lanthanum- and cerium-doped Pca2_1 ZrO2 with the two dopants on 6.25% and 3.12% of the cation sites respectively and 1.56% of the O sites vacant for charge compensation (fully relaxed, single Zr29La2CeO63 SQS) was studied in DFT-HSE06, where its mean static permittivity (at fixed strain) equals 27.0, its static permittivity along the long axis a (at fixed strain) equals 22.5, its static permittivity along b (at fixed strain) equals 28.1 and its static permittivity along the polar axis c (at fixed strain) equals 30.5. a Ga vacancy plus added H near the amorphous HfO2/amorphous InGa3Zn2O8 interface (distance from interface 1 into the amorphous InGa3Zn2O8: 3.0 Å) was studied in HISS (remark: one site in one model; includes a wider rearrangement of the stack; the passivant doesn't stay bonded at the defect; its depth differs with its charge; not checked against measurements), where its passivation reaction energy (negative if exothermic) exchanging atoms with H2 molecules (Fermi level at mid-gap of amorphous InGa3Zn2O8) equals -2.37 eV. the reaction cyclo[C(CH2CH3)(O)CHCHCHCH]* → (EtCp)* + O* on Ir(211) was studied in rev-vdW-DF2, where its C-O distance in the transition state (breaking bond) equals 1.91 Å, its magnitude of the transition state's imaginary frequency (rigid slab) equals 276 cm-1, its net Bader charge on the adsorbate in the transition state equals -0.66 e and its zero-point correction to the forward barrier equals -0.06 eV. the gas-phase dissociation HfCp(NH2) → HfCp + NH2 was studied in CCSD(T)//ωB97X-D3(BJ) (remark: not checked against measurements; spin-contaminated), where its bond dissociation energy at 0 K equals 4.38 eV. Within r2SCAN on HSE06 geometries, a defect pair of an Al vacancy and Ge replacing Al in sapphire (Al2O3) (0 charge state, S = 1, near-C1 symmetry) (remark: the ground state is unsure) is found to have a net spin on all the Al atoms of -0.03 electrons, a net spin on all the Ge atoms of 0.00 electrons and a net spin on all the O atoms of 2.03 electrons. CCHO(ads) → CCO(ads) + H(ads) on the Ru(10-11) surface was studied in RPBE//rev-vdW-DF2, where its activation barrier from the adsorbed reactant equals 0.32 eV. Within LC-ωPBE-D3(BJ)/SMD//B3LYP-D4, the hydrolysis of the Si-Si bond in SiH2(OH)-SiH3 (a cluster model of silicon) in aqueous solution (direct pathway with no adduct intermediate, in pure water, 3 extra water molecules treated explicitly) (remark: this method missed its lab check; in ωB97M-V/SMD it lies below a neighboring minimum, so is no barrier from that side) is found to have a Gibbs energy of the second transition state relative to the separated reactants (2 H transfers, 25 °C) of 89.7 kJ/mol. One H2O molecule in normal-density SiO2 continuous random network generated by bond switching (static, min.-energy site, 1 cell, d(center–nearest atom) = 2.93 Å in pristine glass, min. contact d(H···O) = 2.04 Å) was studied in r2SCAN+rVV10 (remark: the glass is a bond-switching model), where its harmonic wavenumber of the guest with the glass held still (highest mode) equals 3790 cm-1, its harmonic wavenumber of the guest with the glass held still (2nd highest mode) equals 3690 cm-1, its harmonic wavenumber of the guest with the glass held still (3rd highest mode) equals 1630 cm-1, its harmonic wavenumber of the guest with the glass held still (4th highest mode) equals 440 cm-1, its harmonic wavenumber of the guest with the glass held still (5th highest mode) equals 390 cm-1 and its harmonic wavenumber of the guest with the glass held still (6th highest mode) equals 310 cm-1. the gas-phase DEA pathway from B(NCO)3 to the fragment anion NCO⁻ and its neutral counterpart B(NCO)2 was studied in B2GP-PLYP-D3(BJ)//ωB97X-D3(BJ) (remark: not checked against measurements), where its thermochemical threshold energy at 0 K equals 2.12 eV. gaseous TaCl4(OiPr) (name: tetrachloro(isopropoxo)tantalum) was studied in ωB97X-D3(BJ), where its Hirshfeld charge on the Ta atom equals 0.67 e, its least positive Hirshfeld charge on one Cl atom equals -0.20 e, its most positive Hirshfeld charge on one Cl atom equals -0.15 e and its Hirshfeld charge on the isopropoxo ligand equals 0.02 e. Within PBEsol on r2SCAN+rVV10 geometries, Ta substituting for Zr at the 180° domain wall on (010) in ferroelectric orthorhombic (Pca2_1) ZrO2 (sign-flipped tetragonal distortion, zero polar-layer shift, Pbca-like at the wall, q = +1, defect at x = 0, y = 0, z = 0 of the nonpolar parent cell, areal density 1/(54 Å²) on the wall) (remark: not checked against measurements; uncorrected for its images' field, which can attract the wall) is found to have a binding energy to the wall (positive if they attract) of -0.005 eV and a size of its energy difference between the two domains of 0.000 eV. An O atom (bonded to 1 In, 1 Ga and 1 Zn at 1.86 to 2.10 Å) in a-InGaZnO (In:Ga:Zn = 1:1:2) (melt-quench model no. 3, without defects) was studied in HSE06 on r2SCAN geometries (remark: such values missed their lab check; a learned potential made the glass), where its quadrupole coupling C_Q of ¹⁷O equals 4.92 MHz. The reaction HfCp(NMe2)3 → C11H22HfN3* + H* (by C-H scission; HfCp(NMe2)3 = (cyclopentadienyl)tris(dimethylamido)hafnium) at a full inhibitor layer of 2,2,6,6-tetramethyl-3,5-heptanedione (enol) (bound by Hthd → C11H19O2* + ½ H2; 1.3 per nm²) on Cu(111) (clean surface) (lateral cell area 1.48 nm², under 10 Pa of gas) was studied in transition-state theory on optB88-vdW//r2SCAN+rVV10 (remark: not checked against measurements; the inhibitors move aside, over an unknown barrier; with estimated vibrations), where its Arrhenius activation energy of the reaction from the adsorbed state (250 °C) equals 0.95 eV, its log10 of the rate constant of the reaction from the adsorbed state in s⁻¹ (250 °C) equals 3.6 and its log10 of the reaction probability per collision (250 °C) equals -4.7. Within ωB97M-V//ωB97X-D3(BJ), ZrCl2(NH2)⁻(g) → ZrCl(NH2)(g) + Cl⁻(g) (remark: not checked against measurements; a ground state's spin is unsure) is found to have a dissociation energy at 0 K of 2.80 eV. An O atom (bonded to 2 Si at 1.62 to 1.64 Å with an angle of 142°; 0.2 Å into the amorphous HfO2 from the SiO2/HfO2 interface nearest the channel's lower face) in a stack of HfO2/SiO2 on Si(001) (model 2) was studied in DFT-HSE06 (remark: one small model of the interface), where its intrinsic-atomic-orbital (IAO) charge of O (ground state) equals -0.93 e. Within DFT-PBEsol, diffusion of the Ti vacancy along the metastable form of the coincidence interface of C54 TiSi2(001) with N-terminated wurtzite AlN(000-1) (4:9 surface cell match, 0.1° rotation, AlN strained by 2.5% and 1.9%, a < b < c setting) (remark: the same calculation in r2SCAN missed its lab check; an idealized interface; the clean interface may be only metastable) is found to have a segregation energy from the same defect in bulk TiSi2 (negative if bound) of -2.39 eV. Within ωB97M-V/SMD//B3LYP-D4 with 12 explicit outer waters, the aqueous equilibrium [In(C4H4O6)(H2O)4]⁺ ⇌ [In(C4H4O6)(OH)(H2O)2] + H2O + H⁺ (ligand, in any protonation state: L-tartrate) (remark: this method missed its lab check; the method's mean absolute error on like measurements is 1.6 log units) is found to have a pKa at 25 °C of 2.5 and a standard Gibbs energy of reaction at 25 °C of 14.0 kJ/mol. Within DFT-HSE06, interstitial Ta in Si-I (charge 0, spin 1/2, about C3v symmetry, nucleus: Si with 4 Si at 2.34 to 2.35 Å, 4.53 Å from the atom with the most spin, mean of 3 alike) (remark: sensitive to the k-mesh; the isotropic part lacks core polarization) is found to have a principal ²⁹Si hyperfine value (smallest in size) of -16.0 MHz, a principal ²⁹Si hyperfine value (middle in size) of -16.0 MHz and a principal ²⁹Si hyperfine value (largest in size) of -17.7 MHz. Fd-3m Ge_(1−x)Te_x with x = 0.781% (3.4×10²⁰ substitutional Te atoms per cm³) (neutral dopants arranged periodically, fixed undoped r2SCAN cell, without spin-orbit interaction, Ec evaluated at L) was studied in HSE06 on r2SCAN geometries (remark: not checked against measurements; one dopant per cell can't show mixed charge states; dopant states pin the Fermi level, so the carrier count is an estimate), where its number of free electrons per dopant equals 1.75. Within r2SCAN+rVV10, a surface O atom (bonded to H and Ga, and to Zr of the adsorbate; 0.9 Å below the adsorbate-free surface's top heavy atom) beside intact adsorbed Zr(NMe2)4 on a-InGaZnO4 (6.9 OH/nm²) (adsorbate coverage of 0.86 per nm²) (remark: one small patch, and a learned potential made the glass; the surface is metastable, as it has a lower form; at best metastable, as a reacted form is lower) is found to have a bond length O-H of 0.96 Å, a bond length O-Ga of 1.98 Å and a bond length O-Zr (to the adsorbate) of 2.20 Å. the gas-phase reaction Si(nPr)Cl3 + H2O → Si(nPr)Cl2(OH) + HCl was studied in r2SCAN-D4//PBE0-D3(BJ), where its reaction enthalpy at 298 K equals -16.3 kJ/mol. Within PBE0-D3(BJ), gaseous [La(NEtMe)3]2 is found to have a dipole moment of 1.02 D, a HOMO energy of -5.18 eV, a computed HOMO-LUMO gap of 4.65 eV, a zero-point energy of 1713.6 kJ/mol, a standard entropy at 298 K of 1025 J/(mol K) and a harmonic wavenumber of the strongest infrared band of 2928 cm-1. O_i defect in amorphous In-Ga-Zn oxide, cation ratio In:Ga:Zn = 3:1:2 (site-averaged value) was studied in DFT-HSE06 (remark: a learned potential made the glass; not checked against measurements, and a related check on crystals missed), where its transition level above valence band (0/-2) equals 1.49 eV. F atom loss from gaseous SnFI3 to form SnI3 was studied in r2SCAN-D4//ωB97X-D3(BJ) (remark: not checked against measurements), where its bond dissociation energy at 0 K equals 4.39 eV. Within scalar-relativistic r2SCAN, the hydrogen–zinc neutral-atom pair in isolation (lowest-lying state found, rV(r)/(Z_1Z_2) in atomic units) (remark: not checked against measurements) is found to have a screening function (0.25 Å apart) of 0.236, a screening function (0.3 Å apart) of 0.182, a screening function (0.35 Å apart) of 0.142, a screening function (0.4 Å apart) of 0.112, a screening function (0.45 Å apart) of 0.0901 and a screening function (0.5 Å apart) of 0.0735. the beryllium–rhodium neutral-atom pair in isolation (positive sign corresponds to δ+ on Rh, lowest electronic state obtained) was studied in scalar-relativistic r2SCAN, where its dipole moment (0.4 Å apart) equals -0.49 D, its dipole moment (0.45 Å apart) equals -0.60 D, its dipole moment (0.5 Å apart) equals -0.70 D, its dipole moment (0.6 Å apart) equals -0.99 D, its dipole moment (0.7 Å apart) equals -1.60 D and its dipole moment (0.8 Å apart) equals -2.38 D. Within HISS, an N dangling bond (backed by two Si) near the interface of Si3N4 on Si(001) (1.6 Å into the amorphous Si3N4 from interface 2, total charge 0, reaction: N-H → bare N + H in a nearby bond) (remark: one path at one site in one model; not checked against measurements) is found to have a forward barrier of 3.52 eV. Au2Be [I4/mmm] ((001) top surface, current along [100], single crystal with fully diffuse surfaces) was studied in r2SCAN + a Boltzmann size-effect model (remark: not checked against measurements; its bulk resistivity comes from a calculation that missed its lab check), where its thin-film resistivity at 295 K (5 nm thick) equals 15.4 μΩ cm, its thin-film resistivity at 295 K (10 nm thick) equals 11.9 μΩ cm and its thin-film resistivity at 295 K (20 nm thick) equals 9.96 μΩ cm. Within harmonic transition-state theory on r2SCAN+rVV10//rev-vdW-DF2, the reaction Ti(N(CH3)2)Cp(NH)* → Ti(N(CH3)2)CpN* + H* on N/Ti-terminated TiN(100) (remark: the same calculation in rev-vdW-DF2 missed its lab check on barriers) is found to have a log10 of the forward rate constant in s⁻¹ (200 °C) of -2.8, a log10 of the forward rate constant in s⁻¹ (300 °C) of 0.0, a log10 of the forward rate constant in s⁻¹ (400 °C) of 1.9 and a log10 of the backward rate constant in s⁻¹ (300 °C, per site at unit coverages) of 6.0. Within DFT-r2SCAN, the junction of face-centered cubic copper (111) with Ru2Al3(110) in the Os2Al3 structure (written bottom/top, 12:2 surface unit cells matched, mismatch strain up to 2.6%, each crystal twisted by 11° from the previous one (close-packed rows)) (remark: an idealized interface) is found to have an interlayer spacing (between the lower Cu and the upper Ru2Al3) of 2.23 Å, a shortest Cu-Al distance (between the lower Cu and the upper Ru2Al3) of 2.43 Å and a shortest Cu-Ru distance (between the lower Cu and the upper Ru2Al3) of 2.45 Å. Within r2SCAN ΔSCF on HSE06 geometries, an O atom (bonded to 2 Si at 1.63 to 1.64 Å with an angle of 115°; 5.7 Å into the amorphous SiO2 from the interface at the C face (000-1) of 4H-SiC) in a stack of SiO2 (nitrided) on SiC (4H polytype, polar planes) (remark: atoms' shifts narrowly missed their lab check; one small model of the interface) is found to have a core-level O 1s binding-energy shift (relative to the mean line inside the amorphous SiO2) of -0.05 eV. Within ωB97M-V//ωB97X-D3(BJ), Cl atom loss from gaseous SiCl2(AsH3) to form SiCl(AsH3) (remark: not checked against measurements) is found to have a bond dissociation energy at 0 K of 4.32 eV.